When the neutral point defect V_Te (site 1 of 2) in CsCrTe2 (space group #160) (28-atom cell) is calculated with LDA, the net spin magnetisation per cell is 23 Bohr magnetons and the largest local spin magnetic moment μ_spin is 3.805 Bohr magnetons.
We ran LDA on the point defect Sb_Ge in CaGe2P2 (space group #166) (1 in 14) (remark: doubtful: it includes the strain energy of another functional's geometry) and found that its substitution energy E_sub is 0.89 eV.
We ran r²SCAN+SOC on Zn substituting for Ta in TaS2 (space group R-3m) (25% Zn) and found that its average DOS within approximately ±0.4 eV of the Fermi level is 0.551 states/eV per atom.
We ran r²SCAN+D3(BJ) on the point defect N_Se (next to 1 Pt and 2 Sn) in VSn2PtSe8 (space group #10) (1 in 16) and found that its substitution energy E_sub is 2.80 eV.